DFT results

* Cu2ZnGeTe2S2 (Fmm2), (001)-oriented surface, outermost layer a half layer of Cu, subsurface 2 S: DFT-r2SCAN work function 4.9 eV
* oxyvanite (V3O5), (10-1)-oriented surface, outermost layer a half layer of O, subsurface O and V: DFT-r2SCAN work function 4.7 eV
* Ti3Rh5 (Pbam), (100)-oriented surface, outermost layer Rh, subsurface Ti: DFT-r2SCAN work function 4.1 eV
* C14 MgCo2, (10-11)-oriented surface, outermost layer a half layer of Co, subsurface MgCo: DFT-r2SCAN work function 3.7 eV
* Ti6GaN (R-3), (11-20)-oriented surface, outermost layer Ti, subsurface Ti and Ti: DFT-r2SCAN work function 3.6 eV
* NbZnAl (Imma), (110)-oriented surface, outermost layer ZnAl, subsurface Nb: DFT-r2SCAN work function 4.7 eV
* Sb3Se4 (C2/m), (001)-oriented surface, outermost layer Se, subsurface Sb: r2SCAN+rVV10 work function 4.7 eV
* Sc4S (R-3m), (01-15) surface, ending in Sc over Sc2S: DFT-r2SCAN work function 3.6 eV
* Mg2RhPt (Fm-3m), (100)-oriented surface, outermost layer RhPt, subsurface 2 Mg: DFT-r2SCAN work function 4.4 eV
* CoNi5 (P4/mmm), (001)-oriented surface, outermost layer Ni, subsurface Ni, Ni and Co: DFT-r2SCAN work function 5.0 eV
* Zr3RuO (Cmcm), (021)-oriented surface, outermost layer a half layer of Zr, subsurface Zr and Ru: DFT-r2SCAN work function 3.7 eV
* HfZr3Ru4 (R-3m), (0001)-oriented surface, outermost layer Ru, subsurface Zr, Ru and Hf: DFT-r2SCAN work function 4.0 eV